With PBEsol with spin–orbit coupling, we obtain for Y3PdPt2In3 in P-62m a Drude plasma frequency of 3.6 eV, an rms Fermi velocity √⟨v_F²⟩ of 0.39 ×10⁶ m/s, a Fermi-level density of states g(EF) summed over spin of 0.67 per eV per atom, an EPC constant λ of 0.42, a transport electron-phonon coupling constant of 0.46 and a phonon energy ħω where cumulative λtr(ω) reaches λtr/2 of 13 meV. With DFT (PBEsol), we obtain for FeCo in Fd-3m a ħω_p (majority spin) of 5.4 eV, a majority-spin electronic density of states N_↑(EF) of 0.16 per eV per atom, an electron-phonon coupling strength in the majority-spin channel of 0.081, a spin-resolved λtr for the majority channel of 0.077, a minority-spin plasma energy of 3.9 eV and a density of states at the Fermi energy in the minority spin channel of 0.87 per eV per atom. Calculations on Nb2Ge in I4/mcm with r2SCAN meta-GGA yield a Drude plasma frequency of 3.3 eV, an rms Fermi velocity √⟨v_F²⟩ of 0.33 ×10⁶ m/s, a logarithmic average phonon frequency ω_log of 16 meV, an Allen–Dynes root-mean-square phonon frequency ω2 of 19 meV, a product λ⟨ω²⟩ of electron-phonon coupling strength and mean-square phonon energy of 250 meV² and a λ-weighted median phonon energy of 16 meV. Calculations on HfCuSiAs in P4/nmm with r2SCAN meta-GGA yield a Drude plasma frequency of 3.6 eV, an rms Fermi velocity √⟨v_F²⟩ of 0.73 ×10⁶ m/s, a Fermi-level density of states g(EF) summed over spin of 0.15 per eV per atom, an EPC constant λ of 0.19, a transport electron-phonon coupling constant of 0.19 and a phonon energy ħω where cumulative λtr(ω) reaches λtr/2 of 27 meV. With PBEsol with spin–orbit coupling, we obtain for TiW7 in P4/mmm a Drude plasma frequency of 5.9 eV, an rms Fermi velocity √⟨v_F²⟩ of 0.72 ×10⁶ m/s, a Fermi-level density of states g(EF) summed over spin of 0.40 per eV per atom, an EPC constant λ of 0.18, a transport electron-phonon coupling constant of 0.19 and a phonon energy ħω where cumulative λtr(ω) reaches λtr/2 of 21 meV. With r2SCAN meta-GGA, we obtain for SrPd2As2 in I4/mmm a Drude plasma frequency of 4.8 eV, an rms Fermi velocity √⟨v_F²⟩ of 0.70 ×10⁶ m/s, a logarithmic average phonon frequency ω_log of 7.7 meV, an Allen–Dynes root-mean-square phonon frequency ω2 of 11 meV, a product λ⟨ω²⟩ of electron-phonon coupling strength and mean-square phonon energy of 83 meV² and a λ-weighted median phonon energy of 6.6 meV. With PBEsol with spin–orbit coupling, we obtain for ScPt5Si in P4/mmm a Drude plasma frequency of 4.0 eV, an rms Fermi velocity √⟨v_F²⟩ of 0.47 ×10⁶ m/s, a Fermi-level density of states g(EF) summed over spin of 0.42 per eV per atom, an EPC constant λ of 0.19, a transport electron-phonon coupling constant of 0.20 and a phonon energy ħω where cumulative λtr(ω) reaches λtr/2 of 13 meV. With r2SCAN meta-GGA, we obtain for La3NiPt2In3 in P-62m an a-axis plasma energy of 2.8 eV and an ωp (E ∥ c) of 4.0 eV. With r2SCAN meta-GGA, we obtain for Y2NiCu3Ga4 in P-4m2 an a-axis plasma energy of 5.7 eV and an ωp (E ∥ c) of 4.1 eV. With r2SCAN meta-GGA, we obtain for SrAg2Si2 in I4/mmm a Drude plasma frequency of 5.4 eV, an rms Fermi velocity √⟨v_F²⟩ of 0.90 ×10⁶ m/s, a logarithmic average phonon frequency ω_log of 18 meV, an Allen–Dynes root-mean-square phonon frequency ω2 of 24 meV, a product λ⟨ω²⟩ of electron-phonon coupling strength and mean-square phonon energy of 150 meV² and a λ-weighted median phonon energy of 25 meV. With r2SCAN meta-GGA, we obtain for ThPt in Cmcm a Drude plasma frequency of 5.1 eV, an rms Fermi velocity √⟨v_F²⟩ of 0.63 ×10⁶ m/s, a logarithmic average phonon frequency ω_log of 7.9 meV, an Allen–Dynes root-mean-square phonon frequency ω2 of 9.5 meV, a product λ⟨ω²⟩ of electron-phonon coupling strength and mean-square phonon energy of 31 meV² and a λ-weighted median phonon energy of 8.6 meV. Calculations on TmNi4P2 in P42/mnm with r2SCAN meta-GGA yield a Drude plasma frequency of 2.7 eV, an rms Fermi velocity √⟨v_F²⟩ of 0.23 ×10⁶ m/s, a logarithmic average phonon frequency ω_log of 21 meV, an Allen–Dynes root-mean-square phonon frequency ω2 of 26 meV, a product λ⟨ω²⟩ of electron-phonon coupling strength and mean-square phonon energy of 200 meV² and a λ-weighted median phonon energy of 21 meV. Calculations on MgTiRh in P4/nmm with r2SCAN meta-GGA yield an a-axis plasma energy of 3.7 eV and an ωp (E ∥ c) of 2.3 eV. With r2SCAN meta-GGA, we obtain for Sc8As4PS3 in R-3m an a-axis plasma energy of 4.4 eV and an ωp (E ∥ c) of 4.5 eV. Calculations on Nb4Ni2N in Fd-3m with r2SCAN meta-GGA yield a Drude plasma frequency of 2.0 eV, an rms Fermi velocity √⟨v_F²⟩ of 0.20 ×10⁶ m/s, a logarithmic average phonon frequency ω_log of 20 meV, an Allen–Dynes root-mean-square phonon frequency ω2 of 24 meV, a product λ⟨ω²⟩ of electron-phonon coupling strength and mean-square phonon energy of 190 meV² and a λ-weighted median phonon energy of 20 meV. With r2SCAN meta-GGA, we obtain for MgTa3Ru4 in I4/mmm an a-axis plasma energy of 3.9 eV and an ωp (E ∥ c) of 2.4 eV.